Calculated properties

PBE predicts that ordered Ti$_{0.5}$Hf$_{0.5}$Si$_2$ (F222, no. 22) has a ρ of 6.131 g/cm³, an avg. NN distance r$_{NN}$ of 2.595 Å, a length of lattice vector a of 4.944 Å, a lattice constant b of 8.479 Å, a unit-cell edge length c of 8.754 Å and a mean bond length between the Hf site and its 10 nearest neighbours of 2.758 Å. PBEsol predicts that AsKLi$_2$O$_4$ (I-42m, no. 121) has a ρ of 3.224 g/cm³, an avg. NN distance r$_{NN}$ of 1.908 Å, a length of lattice vector a of 5.292 Å, a unit-cell edge length c of 7.058 Å and a mean bond length between the Li site and its 4 nearest neighbours of 2.078 Å. PBEsol predicts that CoGa$_2$Re$_3$V$_2$ (R3m, no. 160) has a ρ of 13.38 g/cm³, an avg. NN distance r$_{NN}$ of 2.539 Å, a length of lattice vector a of 4.231 Å, a unit-cell edge length c of 20.62 Å and an avg. 1NN shell distance (Re site) of 2.669 Å. PBE predicts that LiAgH3 (R3c) has a ρ of 4.082 g/cm³, an avg. NN distance r$_{NN}$ of 1.918 Å, a length of lattice vector a of 4.996 Å, a unit-cell edge length c of 13.31 Å and an avg. 1NN shell distance (H site) of 1.858 Å. r²SCAN gives Cd3S2Se (P-3m1) a ρ of 6.284 g/cm³, an avg. NN distance r$_{NN}$ of 2.754 Å, a length of lattice vector a of 3.911 Å, a unit-cell edge length c of 9.581 Å and a mean bond length between the Cd site and its 6 nearest neighbours of 2.766 Å. PBE predicts that ordered Zn$_{1.5}$Mg$_{1.5}$N$_2$ (P2/m, no. 10) has a ρ of 4.348 g/cm³, an avg. NN distance r$_{NN}$ of 1.979 Å, a length of lattice vector a of 5.459 Å, a lattice constant b of 3.438 Å, a unit-cell edge length c of 6.624 Å and an angle β between the conventional lattice vectors a and c of 93.04 deg. PBEsol gives CCo$_4$NNi$_4$ (P4/mmm, no. 123) a ρ of 8.232 g/cm³, an avg. NN distance r$_{NN}$ of 1.986 Å, a length of lattice vector a of 3.682 Å, a unit-cell edge length c of 7.387 Å and a mean bond length between the Ni site and its 2 nearest neighbours of 1.844 Å. PBEsol predicts that Ru2SnSi (P21) has a ρ of 9.647 g/cm³, an avg. NN distance r$_{NN}$ of 2.470 Å, a length of lattice vector a of 4.885 Å, a lattice constant b of 4.959 Å, a unit-cell edge length c of 4.967 Å and an angle β between the conventional lattice vectors a and c of 93.32 deg. PBEsol predicts that Al5InAs6 (Cm) has a ρ of 4.083 g/cm³, an avg. NN distance r$_{NN}$ of 2.467 Å, a length of lattice vector a of 7.035 Å, a unit-cell edge length c of 7.036 Å, an angle β between the conventional lattice vectors a and c of 109.5 deg and a mean bond length between the Al site and its 4 nearest neighbours of 2.464 Å. PBEsol predicts that Cd$_6$SSe$_2$Te$_3$ (C2/m, no. 12) has a ρ of 7.105 g/cm³, an avg. NN distance r$_{NN}$ of 2.825 Å, a length of lattice vector a of 7.045 Å, a lattice constant b of 12.21 Å, a unit-cell edge length c of 7.168 Å and an angle β between the conventional lattice vectors a and c of 109.0 deg. PBEsol gives Ga$_2$N$_6$ScY$_3$ (Cm, no. 8) a ρ of 5.048 g/cm³, an avg. NN distance r$_{NN}$ of 2.058 Å, a length of lattice vector a of 12.19 Å, a lattice constant b of 3.565 Å, a unit-cell edge length c of 8.165 Å and an angle β between the conventional lattice vectors a and c of 97.09 deg. r²SCAN gives gahnite (zinc aluminate) (+2.4% biaxial strain in the (001) plane) a ρ of 4.519 g/cm³, an avg. NN distance r$_{NN}$ of 1.905 Å, a shortest Zn nearest-neighbour distance of 1.968 Å, a longest Zn–neighbour distance in the first coordination sphere of 1.968 Å and a relative change in the (001) interplanar spacing of -2.579 %. In experiments on unstrained ZnAl2O4 (gahnite, Fd-3m), the density is 4.55 g/cm³ (specific gravity of mineral).